When the bound O–vacancy pair, with the vacancy on the Al site, in Ti$_{2}$AlC (P6$_{3}$/mmc, No. 194) is calculated with PBEsol on rescaled r²SCAN geometries (remark: not checked against measurements), the log₁₀ c$_{v}$ for 50% O trapping at 100 °C (c$_{v}$ in vacancies per host atom) is -7.6, the log₁₀ c$_{v}$ for 50% O trapping at 400 °C (c$_{v}$ in vacancies per host atom) is -4.6 and the log₁₀ c$_{v}$ for 50% O trapping at 800 °C (c$_{v}$ in vacancies per host atom) is -3.2.